DFT results

SiCl3CH2CHCH2(ads) → CH2CHCH2(ads) + SiCl3(ads) on NiSi(010) (Ni–Si termination, axis order b < a < c); r2SCAN+rVV10//rev-vdW-DF2 (remark: not checked against measurements); surface reaction energy ΔE, each adsorbate in its own cell -0.35 eV
bare InP(110), etch step (*Cl)(*PCl)InCl2 → the surface without it + InCl3(g) (InCl3 leaving; once the site has reacted with 3 Cl2), 1.47 nm² cell; rev-vdW-DF2//r2SCAN+rVV10 (remark: not checked against measurements); ΔE to the separated products 1.43 eV; product desorption energy 1.43 eV
amorphous Si40O70 cell representing SiOₓ at x = 1.75, reaction Si-Si + NH3 → Si-NH2 + H-Si of one molecule with one Si-Si bond, one typical site, d(Si–Si) = 2.35 Å, attacked Si bound to 3 O + 1 Si, leaving Si to 3 O + 1 Si, ∠(attacked–leaving–neighbor) = 102°, 103°, 132°; r2SCAN on r2SCAN+rVV10 geometries (remark: the same calculation in r2SCAN+rVV10 missed its lab check on reaction energies; the glass is a bond-switching model; other bonds change too); E(product) − E(empty glass) − E(free molecule) 0.26 eV
NH3* + F* → NH2* + HF* at the Si-terminated (021) facet of ZrSi2, Miller indices referred to axes c < a < b; rev-vdW-DF2 (remark: not checked against measurements); surface reaction energy ΔE, each adsorbate in its own cell 0.52 eV
bare Ge(100), with buckled dimers (p(2×2)), reaction SiH3* → SiH2* + H* (further dissociation; following SiH3(NiPr2) → SiH3* + NiPr2*; the grafted Si is bonded to one Ge of the surface), 1.28 nm² cell; RPBE//r2SCAN+rVV10 (remark: not checked against measurements; a state may be no true minimum); E_rxn 0.60 eV
surface reaction CH3C(C)CH2_ads → CH3C(C)CH_ads + H_ads on RuAl(110), Al/Ru termination; rev-vdW-DF2 (remark: not checked against measurements); surface reaction energy ΔE, each adsorbate in its own cell -0.04 eV
adsorbed Al(C2H5)Cl2 splitting into adsorbed AlCl2 and C2H5 on the η2-CuAl(001) slab (Al/Cu-terminated, axes b < c < a); r2SCAN+rVV10//rev-vdW-DF2 (remark: this method puts whole depositions too far uphill); surface reaction energy ΔE, each adsorbate in its own cell 0.35 eV
α-cristobalite SiO2(101) slab with 4.9 single Si–OH groups per square nanometer of surface, reaction O-Al(NMe2)2* + H2O → O-Al(NMe2)(OH)* + HNMe2 (co-reactant's ligand exchange; following O-H* + Al(NMe2)3 → O-Al(NMe2)2* + HNMe2; the grafted Al is bonded to one O and one OH of the surface), cell area 1.63 nm²; HSE06-D3(BJ)//r2SCAN+rVV10 (remark: not checked against measurements); reaction energy from separated reactants to separated products at the most favorable site found -0.55 eV; ΔE_rxn from separated reactants to products still adsorbed on the surface -1.80 eV
surface step CH2CHCCCHCHC* + O* → CHCHCCCHCHC* + OH* on the (100) face of iridium; optB88-vdW//rev-vdW-DF2 (remark: not checked against measurements); surface reaction energy ΔE, each adsorbate in its own cell -0.26 eV
unpassivated hexagonal La2O3(0001), etch step Cl2(g) → Cl (on 1 La) + Cl (on 2 La and 1 O) (Cl2 breaking its Cl-Cl bond), cell area 1.20 nm²; RPBE//r2SCAN+rVV10 (remark: not checked against measurements; the molecule's bond ends only stretched, and its full parting wasn't followed); E_rxn (product minus isolated reactants) -0.27 eV
fluorinated (-111)-oriented slab of monoclinic HfO2 with 18.3 × 10¹⁴ fluorine atoms per cm², ligand transfer F* + TiCl4 → Cl* + TiFCl3, which hands Cl to a top Hf atom (originally bonded to 5 F and 3 O), 1.31 nm² supercell; rev-vdW-DF2//r2SCAN+rVV10 (remark: not checked against measurements; the ligand ends on another atom; the starting site has a lower form; the surface is metastable, as it has a lower form); reaction energy from the most stable bound state found to the separated products 0.88 eV
surface reaction Ta(CH3O)4* → Ta(CH3O)3* + CH3O* on the N termination of ε-phase TaN(10-11); optB88-vdW//rev-vdW-DF2 (remark: this method puts whole depositions too far uphill); surface reaction energy ΔE, each adsorbate in its own cell -0.23 eV
reaction Ru(cyclo[C(CHCH3)CHCHCHCH])* → Ru* + cyclo[C(CHCH3)CHCHCHCH]* on Ru/Si-terminated CsCl-type RuSi(110) precovered with 12.3 Si per nm², supercell area of 0.97 nm²; rev-vdW-DF2 (remark: this method puts whole depositions too far uphill; the surface itself rearranges); surface reaction energy ΔE, each adsorbate in its own cell -0.04 eV
elementary step SiI2OCH3* → SiIOCH3* + I* on the Si-terminated (210) surface of HfSi (cell with b < c < a); r2SCAN+rVV10//rev-vdW-DF2 (remark: not checked against measurements); surface reaction energy ΔE, each adsorbate in its own cell -0.22 eV
the reaction HCHO* → HCO* + H* on Rh(111) precovered with 2.5 Me-amd per nm², 1.57 nm² cell, Me-amd: N,N'-dimethylacetamidinate; optB88-vdW//rev-vdW-DF2 (remark: not checked against measurements); surface reaction energy ΔE, each adsorbate in its own cell -0.46 eV
CO_ads → C_ads + O_ads on Mo(110) (I precoverage = 6.2 nm⁻²), supercell area of 1.12 nm²; optB88-vdW//rev-vdW-DF2 (remark: not checked against measurements); surface reaction energy ΔE, each adsorbate in its own cell -1.25 eV